First-principles data

transition-state theory on ωB97M-V//r2SCAN+rVV10 predicts that the reaction O-H* + APTES → O-Si(OEt)2(C3H8N)* + EtOH (APTES = (3-aminopropyl)triethoxysilane) on amorphous SiO2 with 4.1 OH per nm² (1.45 nm² cell, gas at 10 Pa) (remark: r2SCAN+rVV10 missed its lab check on sticking probabilities; a lower path may exist; one patch of a glass that a learned potential made; the slab has a lower form; with estimated vibrations) has a log10 of the site-normalized net reaction rate in s⁻¹ at 150 °C, with competing channels neglected of -1.7, a log10 of the site-normalized net reaction rate in s⁻¹ at 250 °C, with competing channels neglected of -0.3, a log10 of the site-normalized net reaction rate in s⁻¹ at 350 °C, with competing channels neglected of -1.0 and a log10 of the site-normalized net reaction rate in s⁻¹ at 450 °C, with competing channels neglected of -1.5.